Simulation summary

## O vacancy plus H close to the interface between SiO2 and the (1-100) face of GaN, depth in a-SiO2 = 0.7 Å, relative to interface 1
HISS results
remark: one site in one model; the passivant doesn't stay bonded at the defect; the same calculation in HSE06 missed its lab check
trap energy E_T − E_V for the +3/+1 transition, with respect to the GaN valence band: 0.73 eV